Calculated properties

Compound & Space group & System & Functional & Remark & Result \\
\hline
Fr$_2$RbLuF$_6$ & Fm$\bar{3}$m & O at the F position (O$_{\mathrm{F}}$), 1 in 18 & r2SCAN meta-GGA & - & calculated ε(lowest unoccupied) − ε(highest occupied) 1.774 eV \\
SnGeSe3 & P21/c & neutral Sn interstitial, 40-atom cell & rVV10 & - & calculated ε(lowest unoccupied) − ε(highest occupied) 0.196 eV \\
LaAg$_3$Sb$_2$ & P$\bar{3}$m1 & - & HSE06 hybrid DFT & - & calculated ε(lowest unoccupied) − ε(highest occupied) 0.119 eV \\
Chevrel-phase Mo$_3$Se$_4$ & - & Ti at the Mo position (Ti$_{\mathrm{Mo}}$), 1 in 12 & r2SCAN+rVV10 & - & calculated ε(lowest unoccupied) − ε(highest occupied) 0.000 eV \\
In$_5$GaP$_4$Sb$_2$ & P3m1 & - & r2SCAN+D3(BJ) & - & calculated ε(lowest unoccupied) − ε(highest occupied) 0.000 eV \\
chalcopyrite CdSnAs$_2$ & I$\bar{4}$2d & Bi at the Sn position (Bi$_{\mathrm{Sn}}$), 1 in 8 & AM05 & - & calculated ε(lowest unoccupied) − ε(highest occupied) 0.000 eV \\
Co$_3$Se$_4$O$_{10}$Cl$_2$ & C2/m & Fe at the Co position (Fe$_{\mathrm{Co}}$) (site 2 of 2), 1 in 6 & HSE06 hybrid DFT & - & calculated ε(lowest unoccupied) − ε(highest occupied) 2.963 eV; total magnetization of the cell 19 μ_B; largest single-site spin moment (m$_{max}$) 3.678 μ_B \\
bixbyite Gd$_2$O$_3$ & - & vanadium at the Gd position (site 2 of 2), 1 in 16 & HSE06 hybrid DFT & - & calculated ε(lowest unoccupied) − ε(highest occupied) 3.594 eV; total magnetization of the cell 107 μ_B; largest single-site spin moment (m$_{max}$) 6.868 μ_B \\
Bi2Se2ClI & P3m1 & Ti substituting for Bi (6-fold site), 1 in 8 & HSE06+D3(BJ) & - & calculated ε(lowest unoccupied) − ε(highest occupied) 1.561 eV; total magnetization of the cell 1 μ_B; largest single-site spin moment (m$_{max}$) 0.880 μ_B \\
Li$_4$NbFe$_3$O$_{12}$ & P2 & - & DFT (PBEsol) & not the ground state & calculated ε(lowest unoccupied) − ε(highest occupied) 0.019 eV \\
MoTe$_2$ & P$\bar{6}$m2 & As at the Te position (As$_{\mathrm{Te}}$) (site 2 of 3), 16.7% As & DFT-LDA & - & calculated ε(lowest unoccupied) − ε(highest occupied) 0.000 eV \\
LaSe2 & Pma2 & I substituting for Se (site 1 of 4), 1 in 16 & DFT-LDA & - & calculated ε(lowest unoccupied) − ε(highest occupied) 0.000 eV \\
Si$_7$Ge$_4$Sn$_3$ & Cm & neutral vacant Sn site (Va$_{\mathrm{Sn}}$) (next to 3 Si and 1 Sn), 42-atom cell & HSE06 hybrid DFT & - & calculated ε(lowest unoccupied) − ε(highest occupied) 0.000 eV \\
rhombohedral BiNaO$_6$Sc$_2$ & R3 & - & HSE06 hybrid DFT & - & calculated ε(lowest unoccupied) − ε(highest occupied) 3.508 eV \\
InGa3Al2P6 & C2 & neutral P interstitial, 36-atom cell & DD-PBE0 & - & calculated ε(lowest unoccupied) − ε(highest occupied) 0.632 eV; total magnetization of the cell 1 μ_B; largest single-site spin moment (m$_{max}$) 0.178 μ_B \\
K$_2$CdAsH & P2$_1$/m & In at the Cd position (In$_{\mathrm{Cd}}$), 1 in 8 & HSE06 hybrid DFT & - & calculated ε(lowest unoccupied) − ε(highest occupied) 0.000 eV \\
SnGe$_5$Si$_2$ & Pmm2 & In at the Sn position (In$_{\mathrm{Sn}}$), 1 in 4 & MS0 & - & calculated ε(lowest unoccupied) − ε(highest occupied) 0.000 eV \\
Ge & P42/mnm & neutral Ge vacancy (site 2 of 2), 48-atom cell & AM05 & - & calculated ε(lowest unoccupied) − ε(highest occupied) 0.000 eV \\
cubic Hf$_3$N$_4$ & - & Ir at the Hf position (Ir$_{\mathrm{Hf}}$), 1 in 12 & HSE06 hybrid DFT & - & calculated ε(lowest unoccupied) − ε(highest occupied) 0.723 eV; total magnetization of the cell 1 μ_B; largest single-site spin moment (m$_{max}$) 0.536 μ_B \\
Ag2GeSSe2 & Cmc21 & In substituting for Ge, 1 in 6 & DFT-LDA & - & calculated ε(lowest unoccupied) − ε(highest occupied) 0.000 eV \\
Ba$_2$CoGe$_2$O$_7$ & P$\bar{4}$2$_1$m & neutral Co-on-Ge antisite (Co$_{\mathrm{Ge}}$), 24-atom cell & HSE06 hybrid DFT & - & calculated ε(lowest unoccupied) − ε(highest occupied) 0.765 eV; total magnetization of the cell 11 μ_B; largest single-site spin moment (m$_{max}$) 3.006 μ_B \\
Ag$_2$HgSiSe$_3$Te & Cm & Sb at the Se position (Sb$_{\mathrm{Se}}$) (site 2 of 2), 1 in 12 & r2SCAN+D4 & - & calculated ε(lowest unoccupied) − ε(highest occupied) 0.000 eV \\
Cs$_2$SrMgBi$_2$ & P$\bar{4}$m2 & neutral Sr-on-Cs antisite (Sr$_{\mathrm{Cs}}$), 24-atom cell & r2SCAN+D4 & - & calculated ε(lowest unoccupied) − ε(highest occupied) 0.000 eV \\
In$_5$AsSb$_4$ & Cm & neutral vacant Sb site (Va$_{\mathrm{Sb}}$) (site 2 of 2), 30-atom cell & HSE06 hybrid DFT & - & calculated ε(lowest unoccupied) − ε(highest occupied) 0.000 eV \\